Computed values

1. tetragonal Cs₂TeI₄ [I4/mmm], Bi-on-Te substitution, 1 of 4 replaced: r2SCAN meta-GGA ΔE_sub -0.47 eV
2. 6H-silicon carbide [P6₃mc], Cr-on-Si substitution (site 3 of 3), 1 of 24 replaced: optB88-vdW (remark: doubtful: it includes the strain energy of another functional's geometry) ΔE_sub 2.52 eV
3. CdHgZnS3 [Pmm2], Au substituting for Zn (site 2 of 2), 1 in 4: HSE06 hybrid DFT (remark: doubtful: it includes the strain energy of another functional's geometry) ΔE_sub 2.99 eV
4. delafossite ScCuO2 [R-3m], Mo substituting for Sc, 1 in 7: r2SCAN meta-GGA ΔE_sub 5.43 eV
5. cubic LaCu₄Ga [F-43m], Zn-on-Cu substitution, 1 of 16 replaced: AM05 (remark: doubtful: it includes the strain energy of another functional's geometry) ΔE_sub 0.16 eV
6. trigonal LaCuIn [P31m], Sn-on-In substitution, 1 of 9 replaced: PET-MAD-S 1.6 (machine-learned potential) ΔE_sub -0.25 eV
7. monoclinic Zr₂Ta₂MoC₅ [Cm], Sn-on-Ta substitution (site 1 of 2), 1 of 6 replaced: r2SCAN meta-GGA ΔE_sub 5.63 eV
8. monoclinic Rb₂ZrCl₄Br₂ [C2/m], Y-on-Zr substitution, 1 of 4 replaced: AM05 (remark: doubtful: it includes the strain energy of another functional's geometry) ΔE_sub 0.97 eV
9. alpha-PbO2-type SnO2 [Pbcn], P substituting for Sn, 1 in 8: HSE06 hybrid DFT (remark: doubtful: it includes the strain energy of another functional's geometry) ΔE_sub 2.02 eV
10. cubic LaScAl₄ [F-43m], Zr-on-Sc substitution, 1 of 4 replaced: BLYP (remark: doubtful: it includes the strain energy of another functional's geometry) ΔE_sub 0.15 eV
11. PtTe2 [P-3m1], Al substituting for Pt, 1 in 9: PET-MAD-S 1.6 (machine-learned potential) ΔE_sub 0.26 eV
12. trigonal AuAgF₆ [P312], Cu-on-Ag substitution, 1 of 6 replaced: GGA-PBEsol ΔE_sub -0.71 eV
13. cubic copper(I) tetracyanoborate (CuBC₄N₄) [P-43m], Cd-on-Cu substitution, 1 of 4 replaced: N12 ΔE_sub 2.37 eV
14. orthorhombic Sn₄Sb₃Te [Cmmm], I-on-Te substitution, 1 of 4 replaced: DFT-LDA (remark: doubtful: it includes the strain energy of another functional's geometry) ΔE_sub -0.77 eV
15. MgCu2SiSe4 [Pmn21], Bi substituting for Si, 1 in 4: r2SCAN meta-GGA ΔE_sub 1.63 eV
16. tetragonal ZrNbRu₂ [P4/mmm], Ti-on-Zr substitution, 1 of 8 replaced: GGA-PBEsol ΔE_sub -0.14 eV
17. Hg2Zn2S3Te [Pm], Ga substituting for Zn (site 2 of 4), 1 in 8: GGA-PBEsol ΔE_sub 0.72 eV
18. InSb-IV [Cmcm], Y substituting for In (site 1 of 2), 1 in 12: DFT-LDA (remark: doubtful: it includes the strain energy of another functional's geometry) ΔE_sub -1.88 eV
19. ZrAuGe2 [P4/mmm], Pd substituting for Au, 1 in 8: PET-OMat-S (machine-learned potential) ΔE_sub -0.71 eV
20. tetragonal YSi₃ [I4/mmm], Sn-on-Si substitution (site 2 of 2), 1 of 24 replaced: DFT-LDA (remark: doubtful: it includes the strain energy of another functional's geometry) ΔE_sub 0.62 eV
21. L12 Pd₃Sn [Pm-3m], Rh-on-Pd substitution, 1 of 24 replaced: r2SCAN meta-GGA (remark: doubtful) ΔE_sub 0.59 eV
22. tetragonal CaSi₃ [I4/mmm], As-on-Si substitution (site 2 of 2), 1 of 48 replaced: HSE06 hybrid DFT ΔE_sub -0.45 eV
23. tetradymite Bi₂Te₂S, Br-on-Te substitution, 1 of 14 replaced: r²SCAN+D3(BJ) ΔE_sub -0.23 eV
24. skutterudite BaRu₄Sb₁₂, Ni-on-Ru substitution, 1 of 8 replaced: GGA-PBEsol ΔE_sub -0.45 eV
25. Sr3MgV2O9 [P-3m1], Mo substituting for V, 1 in 6: MS0 (remark: doubtful: it includes the strain energy of another functional's geometry) ΔE_sub 1.51 eV
26. stannite copper cadmium tin selenide, S-on-Se substitution, 1 of 16 replaced: SevenNet-0 (machine-learned potential) ΔE_sub -0.05 eV
27. Ba7Al13 [P-3m1], In substituting for Al (11-fold site), 1 in 26: r²SCAN+SOC (remark: doubtful: it includes the strain energy of another functional's geometry) ΔE_sub -0.34 eV
28. NbVGe2Sb2 [P4mm], Ti substituting for Nb, 1 in 4: DFT-LDA (remark: doubtful: it includes the strain energy of another functional's geometry) ΔE_sub -0.40 eV
29. monoclinic La₄PtSeS₂ [P2/m], P-on-S substitution (site 1 of 2), 1 of 8 replaced: SCAN+rVV10 (remark: doubtful: it includes the strain energy of another functional's geometry) ΔE_sub 1.38 eV
30. trigonal Ti₃NbAl₂C₂ [P3m1], Hf-on-Nb substitution, 1 of 4 replaced: optB88-vdW (remark: doubtful: it includes the strain energy of another functional's geometry) ΔE_sub -0.22 eV
31. monoclinic Cs₄AuHCl₂ [P2/m], I-on-Cl substitution (site 1 of 2), 1 of 8 replaced: r²SCAN+D4 ΔE_sub 0.69 eV
32. BaLa2Te4 [Cmcm], As substituting for Te (next to 2 Ba and 2 La), 1 in 16: MACE-MPA-0 (machine-learned potential) ΔE_sub 1.55 eV